First-principles data

Crystal, Space group, Method, Independent-particle birefringence Δn in the long-wavelength limit, Static refractive index in the independent-particle approximation
P8S3, R3, "r2SCAN+rVV10 with independent particles and HSE06's gap, at long wavelengths", 0.054, 2.49
ordered SrZr0.5Ti0.5O3, P4/mmm, "r2SCAN with independent particles and HSE06's gap, at long wavelengths", 0.014, 2.08
NaBeAs, P63/mmc, "r2SCAN+rVV10 with independent particles and HSE06's gap, at long wavelengths", 0.292, 2.68
ordered In0.5Ga0.5Se, R3m, "r2SCAN+rVV10 with independent particles and HSE06's gap, at long wavelengths", 0.089, 2.73